crystal	space group	method	result
In2AlAs2N	Imm2	rVV10	electronic DOS in a window of about ±0.2 eV centered on the Fermi energy 0.126 states/eV per atom
tetragonal CdAlInS4	I-4, #82	r²SCAN	m_e* 0.28 m_0
GaAl3P3Sb	Amm2	GGA-PBEsol	polycrystalline longitudinal sound velocity 6.201 km s⁻¹; transverse elastic wave velocity in the polycrystal 3.486 km s⁻¹; θ_D^el 410.0 K
trigonal NbTiMo4	P3m1, #156	optB86b-vdW	computed energy gap 0.00 eV